NH2/OH/NH-terminated a-Si2N2O (1.7, 3.4 and 3.4 groups/nm², respectively), etch step (*N)(*O)2Si(OH) + H2O(g) + H2O(g) → (*O)2Si(OH)2 + *NH + H2O(g) (H2O breaking the Si-N back bond, with a second H2O as the proton's relay), Si site, reactant r(Si-O) = 1.62, 1.63, 1.63 Å and r(Si-N) = 1.71 Å, rupture of the 1.71 Å bond, A_cell = 1.18 nm² by r2SCAN+rVV10 (remark: one patch of a glass that a learned potential made; one site of one small amorphous model; the surface is metastable, as it has a lower form) => Hirshfeld charge of the reacting Si atom (at the transition state) 0.54 e